Computed values

monoclinic InAlBP₃ [Cm, No. 8] was studied in GGA-PBEsol, where its direction-averaged hole mass m_h (harmonic mean) equals 0.274 mₑ, its VRH shear modulus G equals 53.90 GPa, its Young's modulus E in the Hill approximation equals 135.9 GPa, its VRH Poisson's ratio equals 0.260 and its theoretical Vickers hardness (H_v, empirical model) equals 8.139 GPa.
Within HSE06+D3(BJ), orthorhombic BiAsS₃ [Pmn2₁, No. 31] is found to have a calculated band gap of 1.72 eV.
Within r²SCAN, orthorhombic HfGeO₄ [Cmmm, No. 65] (+3% biaxial strain in the (001) plane, other dimensions held) (remark: without LO-TO splitting) is found to have an ω_max(Γ) of 751 cm^-1.
Within r²SCAN+D3(BJ), cubic Zn₆ZrO₈ [Fm-3m, No. 225] is found to have a calculated smallest valence-to-conduction band gap at the same k-point of 1.903 eV.
Within MACE-MPA-0+D3(BJ) (machine-learned potential), rhombohedral LiScAlBiO₆ [R3, No. 146] is found to have a Debye temperature (elastic) of 502.8 K.
orthorhombic YCo₂GeAs [Fmm2, No. 42] was studied in r²SCAN, where its electronic density of states near the Fermi level (within about 0.4 eV) equals 0.498 states/eV per atom, its spin polarisation near the Fermi level equals -1.63 %, its max. Γ phonon freq. (computed cell) equals 294.9 cm^-1 and its largest local spin magnetic moment μ_spin equals 0.874 μB.
Within r²SCAN+rVV10, Li4RaSb2 [R-3m] is found to have an average volume per atom of 25.5 Å^3/atom.
Within r²SCAN, orthorhombic NbNi₃ [Fmmm, No. 69] is found to have a bulk modulus B_0 of 229 GPa.
rhombohedral Sr₂RuGa [R3m, No. 160] (+1.5% biaxial strain in the (0001) plane, other dimensions held) was studied in GGA-PBEsol, where its electronic density of states near the Fermi level (within about 0.2 eV) equals 0.842 states/eV per atom, its mean Fermi velocity ⟨v_F⟩ equals 3.420 10⁵ m/s, its elastic strain energy equals 5.257 meV atom⁻¹ and its ⟨σ_∥⟩ (tension positive) equals 1.647 GPa.
hexagonal Pd₅Mg [P-62m, No. 189] (on the lattice of Pd5Zn) was studied in r²SCAN (remark: doubtful), where its electronic density of states near the Fermi level (within about 0.2 eV) equals 1.091 states/eV per atom.
Ge2S3Se [P-3m1] was studied in rVV10 (remark: without LO-TO splitting), where its ω_max(Γ) equals 341 cm^-1.
Within GGA-PBEsol, rhombohedral Ca₂BiI [R-3m, No. 166] is found to have a calculated band gap of 0.89 eV.
tetragonal KCdP [P4/nmm, No. 129] was studied in GGA-PBEsol (remark: doubtful), where its direction-averaged hole mass m_h (harmonic mean) equals 0.510 mₑ.
tetragonal CuIn₄AlTe₈ [P-42m, No. 111] was studied in GGA-PBEsol, where its average volume per atom equals 32.9 Å^3/atom.
Within SevenNet-l3i5 (machine-learned potential), Al6TeSe5 [C2/m] is found to have an average volume per atom of 21.0 Å^3/atom.
Within r²SCAN, orthorhombic NbMo₂Si₆ [C222, No. 21] (+2% biaxial strain in the (001) plane, other dimensions held) is found to have a mean distance to the closest neighbouring atom of 2.558 Å, a min. Nb–1NN distance of 2.603 Å and a d_max from Nb to its first coordination shell of 2.775 Å.
Within HLE17, Be2Zn3Se4Te [R3m] is found to have a CBM effective mass of 0.21 mₑ.
tetragonal SrPt₂ZnMg [I-4m2, No. 119] was studied in DFT-LDA, where its average volume per atom equals 19.5 Å^3/atom.
Sn9Si [R3m] (+3% biaxial strain in the (0001) plane, other dimensions held) was studied in r²SCAN, where its lowest ω_opt(Γ) (< 0 if imaginary) equals 28.47 cm^-1.
Within r²SCAN+D3(BJ), tetragonal NaH₄WNS₄ [I-4, No. 82] (remark: without LO-TO splitting) is found to have an ω_max(Γ) of 3314 cm^-1.
trigonal Zr₃SeTe₅ [P3m1, No. 156] was studied in HSE06+D3(BJ) (remark: without LO-TO splitting), where its ω_max(Γ) equals 254 cm^-1.
BaPdCuGa [R3m] was studied in rev-vdW-DF2, where its Debye temperature (elastic) equals 203.8 K.
Within GGA-PBEsol, TaMoN2 [Cmc21] (on the lattice of TaNbN2) is found to have an electronic density of states near the Fermi level (within about 0.2 eV) of 0.464 states/eV per atom.
tetragonal ordered Al₀.₂₅In₀.₇₅Te [I422, No. 97] was studied in GGA-PBEsol, where its average volume per atom equals 29.1 Å^3/atom.